{"compound": "tetragonal LaRh₄Sn₆", "space_group": "I4̄2m, tetragonal", "method": "mBEEF", "density of states within about 0.4 eV of the Fermi level [states/eV per atom]": 0.410}
{"compound": "orthorhombic Sc₃Mn₂CuPb₃", "space_group": "Amm2, orthorhombic", "method": "vdW-DF", "density of states within about 0.4 eV of the Fermi level [states/eV per atom]": 0.815, "spin polarisation near the Fermi level [%]": -41.11, "largest spin moment on one atom [μB]": 3.493}
{"compound": "monoclinic Pd₈SbSe₂", "space_group": "C2/m, monoclinic", "method": "DFT (r2SCAN)", "density of states within about 0.4 eV of the Fermi level [states/eV per atom]": 0.504}
{"compound": "tetragonal Hf₅Se₄", "space_group": "I4/m, tetragonal", "method": "DFT (PBEsol)", "density of states within about 0.4 eV of the Fermi level [states/eV per atom]": 0.497}